Formula & Case & Theory & Remark & Result \\
\hline
CH3CH2CH2CH2/Ir(100) adsorption system & - & r²SCAN+rVV10//rev-vdW-DF2 & the same calculation in rev-vdW-DF2 missed its lab check & E_form using CH4 gas and H2 gas as references 1.74 eV \\
CH3CHOH adsorbed on the Rh(111) surface with 1.9 preadsorbed acetylacetonate ligands per nm² & 1.57 nm² cell, acac: acetylacetonate & rev-vdW-DF2 & this method missed its lab check on clean surfaces & formation energy taking CH4(g), H2O(g) and H2(g) as reference states 1.39 eV \\
Mo(PF3)4 on β-Mo2N(001) with both Mo and N atoms in the terminating layer & - & optB88-vdW//rev-vdW-DF2 & the same calculation in rev-vdW-DF2 missed its lab check; some starts fell apart, so it may be short-lived & formation energy relative to Mo(s), HF(g), PH3(g) and H2(g) -10.75 eV \\
an As vacancy near the interface of HfO2 on Ga-terminated GaAs(001) & 1.8 Å into the GaAs from interface 1, the upper cation-terminated (001) face of GaAs against HfO2, at a site bonded to 4 Ga, Fermi level at the VBM of GaAs, against grey As & HISS & one site in one model; the defect moves or rebonds away from this site; not checked against measurements & formation energy, charge state -4 9.79 eV \\
SiH3SiH2SiH2 adsorbed on the PF3-precovered (2.6 nm⁻²), Ni/Si-terminated NiSi(111) surface & surface cell area 1.16 nm² & RPBE//rev-vdW-DF2 & the same calculation in rev-vdW-DF2 missed its lab check on clean surfaces & E_form using SiH4 gas and H2 gas as references 0.39 eV; ΔE_ads relative to the clean surface (positive = weaker adsorption) 0.51 eV \\
interstitial O near the SiO2/Si(001) interface & 1.3 Å into the Si from interface 1, bonded to 2 Si at charge 0, Fermi level at the VBM of Si, against O2 molecules & DFT-HSE06 & one site in one model; the defect moves or rebonds away from this site; not checked against measurements & formation energy, charge state 0 -4.03 eV \\
SiHI2 adsorbed on silicon-terminated IrSi(011) (lattice axes b < a < c) with a precoverage of 7.6 Si per nm² & surface cell area 1.57 nm² & r²SCAN+rVV10//rev-vdW-DF2 & the same calculation in rev-vdW-DF2 missed its lab check on clean surfaces & formation energy taking HI(g), SiH4(g) and H2(g) as reference states -4.02 eV \\
F_O defect in a-In-Ga-Zn-O with a cation ratio of In:Ga:Zn = 2:1:2 & in place of an O atom that was bonded to Zn at 2.00 and 2.10 Å and In at 2.15 and 2.18 Å, Fermi level at the bottom of the conduction band, with 1/2 F2 and 1/2 O2 as references & DFT-r2SCAN & a learned potential made the glass; not checked against measurements; one site in one model; in a larger cell the conduction band may take its electrons; includes a lasting rearrangement of the glass & formation energy of the defect in the -1 charge state 1.97 eV \\
In on Hf's site near the interface of amorphous HfO2 on amorphous InGaZnO4 & 0.4 Å into the amorphous HfO2 from interface 1, at a site bonded to 6 O, Fermi level at the VBM of amorphous InGaZnO4, against tetragonal In and hcp Hf & HISS & one site in one model; not converged with the cell's size; a hybrid's energy for a metal is a doubtful reference; not checked against measurements & formation energy, charge state 0 8.03 eV; formation energy, charge state -1 9.50 eV \\
interstitial H near the interface of amorphous Al2O3 on monolayer MoS2 & 2.4 Å into the amorphous Al2O3 from interface 1, bonded to 1 O at charge +1, bonded to 1 H at charge -1, Fermi level at the VBM of monolayer MoS2, against H2 molecules & HSE06+D3(BJ) & one site in one model; its depth differs with its charge; not checked against measurements & formation energy, charge state +1 -2.24 eV \\
atomic H adsorbed on Al-terminated RuAl(100) precovered with 2.5 Me-amd per nm² & 1.61 nm² cell, Me-amd: N,N'-dimethylacetamidinate & RPBE//rev-vdW-DF2 & the same calculation in rev-vdW-DF2 missed its lab check on clean surfaces & E_f [reference species: H2(g)] -0.23 eV \\
an O vacancy near the interface of SiO2 on the polar faces of Al0.25Ga0.75N & 1.8 Å into the amorphous SiO2 from interface 2, the N face, (000-1), of Al0.25Ga0.75N against SiO2, at a site bonded to 1 Ga + 1 Si, Fermi level at the VBM of Al0.25Ga0.75N, against O2 molecules & DFT-r2SCAN & one site in one model; the defect moves or rebonds away from this site; not converged with the cell's size; not checked against measurements & formation energy, charge state +2 0.86 eV; formation energy, charge state +1 3.26 eV \\
interstitial O near the HfO2/Si(001) interface & 0.5 Å into the Si from interface 2, the lower (001) face of Si against HfO2, bonded to 2 Si at charge 0, Fermi level at the VBM of Si, against O2 molecules & DFT-r2SCAN & one site in one model; not checked against measurements & formation energy, charge state 0 -4.10 eV \\
O vacancy near the interface in HfO2/SiO2/Si(001) & 1.7 Å into the amorphous SiO2 from interface 3, the second interface of SiO2 with HfO2, at a site bonded to 2 Si, Fermi level at the VBM of Si, against O2 molecules & DFT-HSE06 & one site in one model; not checked against measurements & formation energy, charge state +1 6.70 eV; formation energy, charge state 0 5.75 eV \\
N on O's site near the interface of amorphous HfO2 on amorphous SiO2 & 1.3 Å into the amorphous HfO2 from interface 1, at a site bonded to 3 Hf, Fermi level at the VBM of amorphous HfO2, against N2 molecules and O2 molecules & DFT-r2SCAN & one site in one model; a nearby site is lower; a lower state of another sort isn't counted; includes a wider rearrangement of the stack; not converged with the cell's size; not checked against measurements & formation energy, charge state +4 1.20 eV \\
CH3CHCH3 adsorbate on Al/Cu-terminated η2-CuAl(001) slab (axes b < c < a) & - & RPBE//rev-vdW-DF2 & the same calculation in rev-vdW-DF2 missed its lab check & E_form using CH4 gas and H2 gas as references 2.12 eV \\
atomic H on C6H6-precovered Mo(321) (1.8 C6H6/nm²) & surface cell area 1.67 nm² & RPBE//rev-vdW-DF2 & the same calculation in rev-vdW-DF2 missed its lab check on clean surfaces & E_f [reference species: H2(g)] -0.61 eV \\
atomic H adsorbed on Al-terminated θ-CuAl2(001) precovered with 16.4 H per nm² & surface cell area 1.83 nm² & rev-vdW-DF2 & this method missed its lab check on clean surfaces; the surface itself rearranges; may include a further rebuilding of the surface & E_f [reference species: H2(g)] -0.06 eV \\
an O vacancy near the interface of nitrided SiO2 on 4H-SiC(11-20) & 3.4 Å into the amorphous SiO2 from interface 1, at a site bonded to 2 Si, Fermi level at the VBM of 4H-SiC, against O2 molecules & DFT-r2SCAN & one site in one model; not checked against measurements & formation energy, charge state +2 7.38 eV; formation energy, charge state +1 7.05 eV; formation energy, charge state 0 5.82 eV \\
SiHCH3 adsorbed on Si/Ti-terminated Ti5Si3(0001) & - & RPBE//rev-vdW-DF2 & the same calculation in rev-vdW-DF2 missed its lab check; the program warned about an electronic state & formation energy taking CH4(g), SiH4(g) and H2(g) as reference states -0.31 eV \\
Al(CH3)2 on Me-amd-precovered Al/Ni-terminated NiAl(110) (3.0 Me-amd/nm²) & 1.64 nm² cell, Me-amd: N,N'-dimethylacetamidinate & optB88-vdW//rev-vdW-DF2 & the same calculation in rev-vdW-DF2 missed its lab check on clean surfaces & formation energy (reference species: Al(s), CH4(g), H2(g)) 0.44 eV \\
Si vacancy near the interface between SiO2 and relaxed Si0.5Ge0.5(001) & 1.8 Å into the Si0.5Ge0.5 from interface 2, at a site bonded to 1 Ge + 1 O + 2 Si, Fermi level at the VBM of Si0.5Ge0.5, against Si & HISS & one site in one model; the defect moves or rebonds away from this site; not checked against measurements & formation energy, charge state +2 3.10 eV \\
Co(CO) adsorbed on (110)-oriented, Al/Co-terminated CoAl after predeposition of 13.2 Al atoms per nm² & surface cell area 0.91 nm² & rev-vdW-DF2 & this method missed its lab check on clean surfaces & formation energy relative to Co(s), CH4(g), H2O(g) and H2(g) -0.31 eV; ΔE_ads relative to the clean surface (positive = weaker adsorption) -2.25 eV \\
SiH3 on CH3-precovered (7.6 nm⁻²) Ni-terminated δ-Ni2Si(100), b<a<c & surface cell area 1.05 nm² & r²SCAN+rVV10//rev-vdW-DF2 & the same calculation in rev-vdW-DF2 missed its lab check on clean surfaces; the search may have missed a lower arrangement of the layer & E_form using SiH4 gas and H2 gas as references -0.42 eV; ΔE_ads relative to the clean surface (positive = weaker adsorption) 1.78 eV \\
adsorbed SiH3 on tetragonal WSi2(112) (Si termination, 18.5 W/nm² preadsorbed) & surface cell area 1.24 nm² & rev-vdW-DF2 & this method missed its lab check on clean surfaces; an adsorbed state may be short-lived; the layer is metastable & E_form using SiH4 gas and H2 gas as references -2.83 eV \\
atomic N adsorbed on Ru(0001) precovered with 5.9 CH3 per nm² & 1.02 nm² cell & RPBE//rev-vdW-DF2 & the same calculation in rev-vdW-DF2 missed its lab check on clean surfaces & E_form using NH3 gas and H2 gas as references 0.15 eV; ΔE_ads relative to the clean surface (positive = weaker adsorption) 0.09 eV \\
O interstitial near the amorphous Al2O3/amorphous InGa3Zn2O8 interface & 1.9 Å into the amorphous InGa3Zn2O8 from interface 1, bonded to 2 Ga + 1 Zn at charge +1, bonded to 1 Ga + 1 In + 1 Zn at charge -2, Fermi level at the VBM of amorphous InGa3Zn2O8, against O2 molecules & DFT-HSE06 & one site in one model; the defect moves or rebonds away from this site; not checked against measurements & formation energy, charge state +1 -0.67 eV; formation energy, charge state 0 0.96 eV \\
surface-bound Ni(CH3N(CH2)CH2CH2N(CH3)CH3)Cl2 on Ni2Al3(10-11) with aluminum termination & - & RPBE//rev-vdW-DF2 & the same calculation in rev-vdW-DF2 missed its lab check & formation energy relative to Ni(s), CH4(g), NH3(g), HCl(g) and H2(g) 3.94 eV \\
single aluminum vacancy near the interface of fully strained Al0.5Ga0.5N on (0001)-oriented GaN & 1.0 Å into the Al0.5Ga0.5N from interface 2, the N face, (000-1), of GaN against Al0.5Ga0.5N, at a site bonded to 4 N, Fermi level at the VBM of GaN, against fcc Al & HISS & one site in one model; a hybrid's energy for a metal is a doubtful reference; not checked against measurements & formation energy, charge state 0 10.07 eV; formation energy, charge state -1 11.61 eV; formation energy, charge state -2 13.76 eV; formation energy, charge state -3 16.31 eV \\
adsorbed CH3N(CH2)CH2CH2N on Co/Si-terminated CoSi2(110) & - & r²SCAN+rVV10//rev-vdW-DF2 & the same calculation in rev-vdW-DF2 missed its lab check & formation energy taking CH4(g), NH3(g) and H2(g) as reference states 3.02 eV \\
interstitial O near the interface of SiO2 on GaN(1-100) & 5.4 Å into the GaN from interface 1, bonded to 4 Ga at charge +2, bonded to 1 Ga + 1 N at charge 0, Fermi level at the VBM of GaN, against O2 molecules & DFT-r2SCAN & one site in one model; includes a wider rearrangement of the stack; the defect moves or rebonds away from this site; not checked against measurements & formation energy, charge state +2 -0.17 eV; formation energy, charge state +1 0.53 eV \\
adsorbed SiHCl2 on tetragonal MoSi2(112) (Si termination, 8.1 Cl/nm² preadsorbed) & surface cell area 1.24 nm² & RPBE//rev-vdW-DF2 & the same calculation in rev-vdW-DF2 missed its lab check on clean surfaces; the surface itself rearranges; the layer rearranges into a lower form than its reference; the layer has a lower arrangement that the search missed; may include a further rebuilding of the surface & formation energy taking HCl(g), SiH4(g) and H2(g) as reference states 0.58 eV \\